trigonal CsKNaSb (No. 164), -4.5% strain applied along the [11-20] axis by rev-vdW-DF2 → calculated band-gap energy 0.29 eV
orthorhombic BaMg2P2 (No. 70) by LC-ωPBE → calculated band-gap energy 5.84 eV
tetragonal Ag2BaSi2 (No. 139), lattice fixed to that of BaAg2Ge2 by HSE12s+SOC → calculated band-gap energy 0.00 eV
trigonal AlF6NaSr (No. 149) by DD-r2SCANH → calculated band-gap energy 13.30 eV